Simulation summary

a (100)-oriented Yb3Co surface [No. 62] (3.6 Å slab) was studied in DFT (r2SCAN) (remark: doubtful), where its magnetic moment per atom equals 0.3 μ_B/atom.
Within DFT (PBEsol), FeIr2 [P-3m1] is found to have a magnetic moment per atom of 0.8 μ_B/atom.
a (100)-oriented HfFeNiSi2 surface [No. 119] (7.4 Å slab) was studied in DFT (PBEsol), where its magnetic moment per atom equals 0.1 μ_B/atom.
a (101)-oriented Fe5Pt3Pd2 surface [No. 123] (10.6 Å slab) was studied in DFT (PBEsol), where its magnetic moment per atom equals 1.7 μ_B/atom.
Within HSE12, CoBr2 [P-3m1] is found to have a magnetic moment per atom of 1.0 μ_B/atom.
A (100)-oriented film of CuNiO2 (approximately 7 Å thick, indexed in the ordered unit cell, with Li on the outermost Cu sites) was studied in BEEF-vdW, where its magnetic moment per atom equals 0.1 μ_B/atom.
A (11-20)-oriented film of CuFeSb (roughly 8 Å in thickness, outermost Cu sites occupied by Pd) was studied in DFT (PBEsol), where its magnetic moment per atom equals 0.8 μ_B/atom.
a (11-20)-oriented Pb2TaRuO6 surface [No. 148] (5.6 Å slab) was studied in DFT (PBEsol), where its magnetic moment per atom equals 0.1 μ_B/atom.
Within DFT (r2SCAN), the (001) surface of VW [Fd-3m] (12.2 Å film) is found to have a magnetic moment per atom of 0.3 μ_B/atom.
a (10-10)-oriented Ti2CoGa3 surface [No. 194] (4.3 Å slab) was studied in r²SCAN+rVV10, where its magnetic moment per atom equals 0.5 μ_B/atom.
Within HSEsol, the (001) surface plane of westerveldite (iron arsenide) (8.9 Å slab) (remark: not the ground state) is found to have a magnetic moment per atom of 1.1 μ_B/atom.
a (100)-oriented YFe2Ge2 surface [No. 139] (3.9 Å slab) was studied in optB88-vdW, where its magnetic moment per atom equals 0.6 μ_B/atom.
Within DFT (PBEsol), a (101)-oriented Mn2FeB2 surface [No. 127] (6.4 Å slab) is found to have a magnetic moment per atom of 1.0 μ_B/atom.
Ti4Mn4VFe3Al4 [No. 215] was studied in AM05 (remark: doubtful), where its magnetic moment per atom equals 0.7 μ_B/atom.
Within HISS, a (11-20)-oriented KUF6 surface [No. 148] (11.5 Å slab) is found to have a magnetic moment per atom of 0.1 μ_B/atom.
Within BEEF-vdW, FeCo4Ni8 [No. 12] is found to have a magnetic moment per atom of 1.1 μ_B/atom.
Within DFT (PBEsol), Ni3PdAu2Zn2 [Fmmm] is found to have a magnetic moment per atom of 0.1 μ_B/atom.
a (110)-oriented ScIrCoSn surface [No. 216] (4.4 Å slab) was studied in hybrid DFT (HSE06), where its magnetic moment per atom equals 0.3 μ_B/atom.
a (11-20)-oriented Ru2Ni2Cu3 surface [No. 160] (3.9 Å slab) was studied in DFT (PBEsol) (remark: doubtful), where its magnetic moment per atom equals 0.2 μ_B/atom.
Within hybrid DFT (HSE06), SrMn2Ge2 [No. 69] is found to have a magnetic moment per atom of 1.7 μ_B/atom.
Mn2Pt10AsP [No. 139] was studied in DFT (PBEsol), where its magnetic moment per atom equals 0.6 μ_B/atom.
Within DFT (PBEsol), a (100)-oriented film of Pt4NiCu5 (approximately 13 Å thick, indexed in the ordered unit cell, with Ag on the outermost Cu sites) is found to have a magnetic moment per atom of 0.1 μ_B/atom.
a (11-20)-oriented Cs2NaFeH6 surface [No. 164] (12.3 Å slab) was studied in HSEsol, where its magnetic moment per atom equals 0.1 μ_B/atom.
EuCrO4 [No. 141] was studied in TASK, where its magnetic moment per atom equals 1.2 μ_B/atom.